Computed values

| Formula | Symmetry | System | expt. | Theory | Result |
|---|---|---|---|---|---|
| triclinic ordered Sr₀.₅Ca₀.₅InAlTe₂.₅Se₁.₅ | P1, triclinic | - | - | r²SCAN | electron effective mass 0.25 electron masses |
| Pt6Ga8Ge | R-3 | (10-11) surface, 11.8 Å film | - | GGA-PBEsol | density of states within about 0.2 eV of the Fermi level 0.336 states/eV per atom |
| rhombohedral HfSn₂SiO₆ | R3, rhombohedral | - | - | r2SCAN+rVV10 | lattice constant a 5.065 Å; lattice constant c 20.45 Å; density 5.920 g/cm³; mean distance to the nearest neighbour 1.896 Å; mean spacing of the layers 6.817 Å |
| rhombohedral MnB₂TiO₆ | R3̄, rhombohedral | - | - | SCAN+rVV10 | calculated widest gap near the Fermi level 1.555 eV; calculated gap between filled and empty levels 1.555 eV |
| monoclinic Al₄AgTi₃ | P2/m, monoclinic | neutral vacancy on the aluminum sublattice (V_{Al}) (next to 2 Ag, 4 Al and 6 Ti), simulation box of 32 atoms | - | r²SCAN | density of states within about 0.4 eV of the Fermi level 0.721 states/eV per atom |
| tetragonal ordered GaP₀.₅Sb₀.₅ | I4̄2d, tetragonal | - | - | rev-vdW-DF2 | calculated widest gap near the Fermi level 0.668 eV; calculated gap between filled and empty levels 0.668 eV |
| Al7P4Sb3 | R3 | - | - | optPBE-vdW | calculated widest gap near the Fermi level 1.393 eV; calculated gap between filled and empty levels 1.393 eV |
| L12 Ni₃Mn | Pm3̄m, cubic | - | saturation moment per atom 1.1 μB (Cu3Au type, 0 K, ordered) | HISS | magnetic moment 1.45 μB per atom |